DFT results

Task: estimate the rVV10 result for GeH3BrClF [Pnma].
Answer: hole effective mass (harmonic mean over directions) 2.367 mₑ

Q: What does TASK give for MgSiS₃ [C2/c, No. 15]?
A: The hole effective mass (harmonic mean over directions) is 1.174 mₑ.

Task: estimate the TASK result for C₆H₄BBrO₂ [C2/c, No. 15] (-2.25% biaxial strain in the (001) plane) (remark: doubtful).
Answer: hole effective mass (harmonic mean over directions) 3.399 mₑ

Task: estimate the DFT (PBEsol) result for ScInGaAlAs4 [Pm].
Answer: hole effective mass (harmonic mean over directions) 0.130 mₑ